Computed values

amorphous HfO2 with 6.7 OH per nm², reaction O-H* + Hf(MeCp)2Me2 → O-Hf(MeCp)Me2* + MeCpH (Hf(MeCp)2Me2 = dimethylbis(methylcyclopentadienyl)hafnium) at a full inhibitor layer of butanethiol (bound by BuSH + OH* → C4H9S* + H2O; 3.3 per nm²), 1.19 nm² cell, gas at 10 Pa | transition-state theory on optB88-vdW//r2SCAN+rVV10 (remark: not checked against measurements; a higher saddle may lie on the way; a surface atom is drawn up, over an unknown barrier; an unconfirmed saddle; one patch of a glass that a learned potential made; with estimated vibrations) | log10 of the first-order rate constant for reaction of the adsorbed species, in s⁻¹, at 250 °C: -15.7
α-cristobalite SiO2(101) with 4.9 single silanols per nm², reaction O-Si(nPr)(OMe)2* + H2O → O-Si(OH)(OMe)2* + C3H8 (co-reactant's ligand exchange; following O-H* + Si(nPr)(OMe)3 → O-Si(nPr)(OMe)2* + MeOH; the grafted Si is bonded to one O of the surface), 1.63 nm² cell | ωB97M-V//r2SCAN+rVV10 with a CCSD(T) cluster correction (remark: r2SCAN+rVV10 missed its lab check on barriers; a higher saddle may lie on the way) | transition-state energy relative to the adsorbed state: 2.57 eV | ETS relative to separated reactants: 2.01 eV | reverse reaction barrier relative to the adsorbed product state: 3.36 eV
the reaction CH2C(O)CHC(CH2)O* → CH2C(O)CHC(CH)O* + H* on Rh(111) precovered with 6.0 O per nm², 1.01 nm² cell | RPBE//rev-vdW-DF2 (remark: not checked against measurements) | reaction energy relative to isolated adsorbed species, without coadsorbate interactions: 0.77 eV
amorphous InGaZnO₄ generated with a cooling rate of 3 K/ps, In atom (neighbours O at 2.03, 2.09, 2.20, 2.24 and 2.34 Å; nearest metal Zn at 2.88 Å; 2.65 Å from the defect) at interstitial H (charge +1; as a hydroxyl; nearest metals Zn at 2.5 Å, Zn at 2.6 Å, In at 2.7 Å, Zn at 2.9 Å and Zn at 3.0 Å) | LAK ΔSCF on r2SCAN geometries (remark: not checked against measurements; a learned potential made the glass; without the cell's charged background, about 0.2 eV higher per unit of positive charge) | In 3d binding energy relative to the average for indium in the defect-free film: 0.63 eV
w-Al₀.₆₆₇Zn₀.₁₆₇Ti₀.₁₆₇N with a 180° domain wall on (10-10), the zigzag inversion boundary IDB*, one random arrangement of 216 sites | r2SCAN+rVV10 | unit-cell parameter a in the single-domain state: 3.167 Å | c (single domain): 5.009 Å
gaseous ReCl5, name: rhenium pentachloride | ωB97M-V without VV10//ωB97X-D3(BJ) | permanent dipole moment: 0.01 D
cubic GaAs, B_Ga–Hᵢ center, charge 0, C3v symmetry, local vibrational mode: the highest of 4, mainly a stretch of B-H | HSE06 at r2SCAN's lattice | harmonic frequency calculated in the 64-atom host supercell with one k-point: 2082 cm-1
CH₂CH* → CH₂C* + H* on the Si-terminated CoSi₂(111) surface | harmonic transition-state theory on RPBE//rev-vdW-DF2 | log10(kf/s⁻¹) at 200 °C: 3.5 | log10(kf/s⁻¹) at 300 °C: 5.3 | log10(kf/s⁻¹) at 400 °C: 6.6 | lg(k_rev/s⁻¹) at 300 °C, site-normalised, unit coverages: 8.6
the gas-phase ion-pair formation e⁻ + AgCl(PH3) → Ag(PH3)⁺ + Cl⁻ + e⁻ | ωB97M-V//ωB97X-D3(BJ) (remark: not checked against measurements) | thermochemical onset at 0 K: 6.46 eV
clean Ru(0001) surface, reaction Ta(NMe2)5 → Ta(NMe2)4* + NMe2* (Ta(NMe2)5 = pentakis(dimethylamido)tantalum) at a full inhibitor layer of bis(dimethylamino)dimethylsilane (bound by SiMe2(NMe2)2 → SiC6H17N2* + ½ H2; 1.9 per nm²), 1.57 nm² cell, gas at 10 Pa | transition-state theory on rev-vdW-DF2//r2SCAN+rVV10 (remark: not checked against measurements; an unconfirmed saddle; the inhibitors move aside, over an unknown barrier; with estimated vibrations) | log10 of the first-order rate constant for reaction of the adsorbed species, in s⁻¹, at 250 °C: -15.3
dissociation of adsorbed MoOI into adsorbed MoI and O on Mo(110) | RPBE//rev-vdW-DF2 | ETS − EIS, with the adsorbed reactant as initial state: 0.35 eV
a Si dangling bond (backed by three N) near the interface of SiO2 on Si3N4 (model 2), 2.4 Å into the amorphous Si3N4 from interface 2 | HSE06 (remark: one site in one model; this method missed its lab check) | defect level (+1/0) above EV of a-Si₃N₄: 1.12 eV | defect level (0/-1) above EV of a-Si₃N₄: 2.55 eV
diamond cubic Si (space group No. 227), B_Si–Feᵢ center, charge 0, spin 3/2, about C3v symmetry, nucleus: Si with 4 Si at 2.36 to 2.47 Å and 1 Fe at 2.41 Å, 2.41 Å from the atom with the most spin, mean of 3 alike | PBEsol on HSE06 geometries | spin-up minus spin-down electron count in the atom's Voronoi cell: 0.087 electrons
NH₂- and NH-covered beta-phase Si₃N₄(0001) (6.0 and 6.0 per nm², respectively), adsorbed product of the step N-SiCl3* + H → N-SiCl2* + HCl (earlier: SiCl4 binds at N-H and loses Cl as HCl), coverage 0.67 per nm² | r2SCAN on r2SCAN+rVV10 geometries (remark: the product may have lower forms) | vacuum-level shift upon adsorption (vs. the adsorbate-free surface): 0.67 eV
a-Al₂O₃ with a surface OH coverage of 7.2 per nm², isopropoxodimethylaluminium adsorbed on a full inhibitor layer of acetic acid (bound by AcOH + OH* → C2H3O2* + H2O; 5.4 per nm²), less one molecule per cell,, 1.11 nm² cell, gas at 10 Pa | transition-state theory on HSE06-D3(BJ)//r2SCAN+rVV10 (remark: not checked against measurements; one patch of a glass that a learned potential made; the reference layer relaxed to a lower form; the slab has a lower form; with estimated vibrations) | log10(equilibrium coverage) of the molecularly adsorbed species at 250 °C, as a fraction of sites and with reactions neglected: -2.0
wurtzite AlN doped with 16.7% B on the cation sites, (0001) film at +1% biaxial strain, one quasi-random Al40B8N48 cell, uniform polarization reversal through the layered hexagonal structure | r2SCAN+rVV10 | cell volume per cation at the saddle point: 18.83 Å3 | ratio of lattice constants c/a at the transition state: 1.535 | calculated band gap Eg (at the transition state): 3.66 eV
4H-SiC, As_C center, on the 2b site with 4 Si neighbours at a mean 1.88 Å | HSE06 (remark: a further charge may be stable; this method missed its lab check) | most positive stable charge: 1 e | lowest charge state that is stable: 0.00 e
gas-phase dissociative electron attachment e⁻ + CHF=CH → CHF + CH⁻, parent molecule: 2-fluorovinyl radical | B2GP-PLYP-D3(BJ)//ωB97X-D3(BJ) (remark: not checked against measurements) | thermochemical onset at 0 K: 5.24 eV
gaseous CHFClBr⁻, doublet, in loosely held pieces, anion of: bromochlorofluoromethane | ωB97X-D3(BJ) | Hirshfeld atomic charge of C: -0.03 e | Hirshfeld atomic charge of H: 0.04 e | Hirshfeld atomic charge of F: -0.10 e | Hirshfeld atomic charge of Cl: -0.08 e | Hirshfeld atomic charge of Br: -0.83 e | Hirshfeld spin population on the C atom: 0.69
otherwise H-terminated Si(110), reaction Si2H5* → SiH* + SiH4(g) (elimination from an adsorbed fragment; the group's SiH3 leaves with one of its own H atoms) at two bonded surface atoms (Ge-Si2H5 and Ge-H), 1.25 nm² cell | rev-vdW-DF2//r2SCAN+rVV10 (remark: not checked against measurements) | energy of reaction to the separated products: 1.81 eV
non-crystalline In–Ga–Zn oxide with [In]:[Ga]:[Zn] = 2:1:2, In atom (with a share of the trapped electrons; neighbours O at 2.16, 2.18, 2.32 and 2.36 Å; nearest metal In at 2.90 Å; 5.51 Å from the defect) at interstitial H (charge -1; as a hydroxyl; nearest metals In at 2.6 Å, In at 2.6 Å, Zn at 2.7 Å, Zn at 2.8 Å and Zn at 3.0 Å) | r2SCAN (remark: such values missed their lab check, which had only other elements; a learned potential made the glass; it may ionize in a larger cell; metals trap two of the electrons, and in HSE06 such forms are almost never as stable as charge +1; includes a lasting rearrangement of the glass) | indium-115 quadrupolar coupling C_Q: 161 MHz | electric field gradient asymmetry parameter: 0.85
gaseous hydridodimethylaluminium (AlHMe2), Al atom (bonded to H and 2 C), isolated molecule | HSE06 ΔSCF on r2SCAN+rVV10 geometries (remark: its lab check passed, but lacked some of these elements; its calibration, in a metal, may not carry over) | Al 2p3/2 binding energy (referenced to the vacuum level, calibrated to one measured line): 79.76 eV
L12 ScAl₃ (space group No. 221), Ir_Al center | PBEsol (remark: not checked against measurements) | P_min, lowest principal value of the elastic dipole tensor Pij (P > 0 for expansion): -4.0 eV | intermediate eigenvalue of the elastic dipole tensor (positive for lattice expansion): -1.3 eV | largest eigenvalue of the defect force-dipole tensor (positive when the defect expands the lattice): -1.3 eV
clean Si(001)-2×1, with its top layer of As, reaction GaCH3(g) → GaCH3* (adsorption of a growth species), 2.36 nm² cell | RPBE//r2SCAN+rVV10 (remark: not checked against measurements; a bond of the slab itself opens) | adsorption energy (negative if bound): -1.33 eV
non-crystalline In–Ga–Zn oxide with [In]:[Ga]:[Zn] = 4:1:1, Zn atom (bonded to 4 O at 1.91 to 2.15 Å), defect-free, quenched sample 2 | r2SCAN (remark: such values missed their lab check; a learned potential made the glass) | ⁶⁷Zn quadrupole coupling constant (C_Q): 34.8 MHz | electric field gradient asymmetry parameter: 0.22
process e⁻ + Sc(SiH₃)₃ → Sc(SiH₃)₂ + SiH₃⁻ (dissociative attachment, gas phase) | ωB97M-V//ωB97X-D3(BJ) (remark: not checked against measurements) | thermochemical onset at 0 K: 0.70 eV
aqueous cleavage of the In-O bond of In(OH)2(H2O)-OZn(OH)(H2O)2 (a cluster model of an oxide of In, Ga, Zn or Sn, such as IGZO or ITO) by HCl, 3 further explicit waters, etchant at 1 mol/L, its parts already together, a path on which the metal first binds the new group | ωB97M-V/SMD//B3LYP-D4 (remark: this method missed its lab check; includes the metal's uptake of water; the metal may hold too few waters; forms with a further bridge, which can be much lower, were left out) | electronic energy of the entrance-channel complex relative to the separated-reactant asymptote: -134.5 kJ mol⁻¹ | Eel(TS1, In-Cl formation) − Eel(separated reactants): -122.7 kJ mol⁻¹ | electronic energy of the 1st intermediate (target bond intact, non-water ligand added to the metal) minus the sum of the electronic energies of the isolated reactants: -146.4 kJ mol⁻¹ | electronic energy of the hydrogen-transfer transition state (TS2) referenced to the infinitely separated reactants: -107.5 kJ mol⁻¹ | electronic energy change from separated reactants to the second intermediate, in which the metal has gained a ligand other than water and the bond is still intact: -123.1 kJ mol⁻¹ | ΔEel of the In–O bond-breaking transition state TS3 vs. separated reactants: -110.5 kJ mol⁻¹
hydrogenated amorphous silicon carbide (SiC:H) with 42% H (modelled as Si40C44H60), one CO molecule, at one cell's bottleneck, in a ring of 12 Si and 12 C atoms, centred 1.31 Å from the nearest atom of the undisturbed glass, closest contact C to H 2.06 Å | PBE0-D3(BJ) on r2SCAN+rVV10 geometries (remark: not checked against measurements; the glass is a bond-switching model; for the intact gas, which may also react with the glass) | permeation barrier (highest point on the lowest-barrier path through the glass, relative to the free gas): 1.77 eV | diffusion energy barrier ΔE_diff (top of the easiest pathway through the glass, with the lowest-energy site as zero): 1.52 eV
isolated Ti⁰–Te⁰ atom pair, lowest electronic state found, classical scattering by the repulsive part of the potential, by centre-of-mass energy | scalar-relativistic MP2 (remark: not checked against measurements; less sure, as one determinant describes the pair poorly) | diffusion cross section at 100 eV: 4.75 Å² | diffusion cross section at 300 eV: 2.88 Å² | diffusion cross section at 1000 eV: 1.47 Å² | diffusion cross section at 3000 eV: 0.750 Å²
TlCu2Se2 (space group I4/mmm), r2SCAN structure | HSE06 | specific Sharvin conductance, (001) plane: 0.156 ×10¹⁵ S/m² | specific Sharvin conductance, (100) plane: 0.391 ×10¹⁵ S/m² | specific Sharvin conductance, (110) plane: 0.384 ×10¹⁵ S/m² | specific Sharvin conductance, (101) plane: 0.380 ×10¹⁵ S/m² | specific Sharvin conductance, (111) plane: 0.380 ×10¹⁵ S/m²
bare (001) surface of C54-TiSi₂, Mo atom (in F4Mo; bonded to 4 F, and to 2 Si of the surface) of reacted MoF6 (split into F4Mo (on Si and Ti) and 2 × F (on Ti)), coverage 0.64 per nm² | PBEsol ΔSCF on r2SCAN+rVV10 geometries (remark: not checked against measurements; the thin slab distorts; the surface is metastable, as it has a lower form; other products may be lower; less sure for a transition metal in a compound) | EB(Mo 3d5/2) + Φ(adsorbate-free surface) − EB(Mo 3d5/2 of Mo bonded to 6 F in gas-phase MoF₆): -10.06 eV
gas-phase reaction Ga(nPr)Cl2 → GaCl2 + nPr | a collision-limit estimate on PBE0-D3(BJ) (remark: not checked against measurements) | log₁₀ of the upper-bound high-pressure-limit rate coefficient in s⁻¹ at 200 °C: -12.6 | log₁₀ of the upper-bound high-pressure-limit rate coefficient in s⁻¹ at 300 °C: -6.9 | log₁₀ of the upper-bound high-pressure-limit rate coefficient in s⁻¹ at 400 °C: -3.0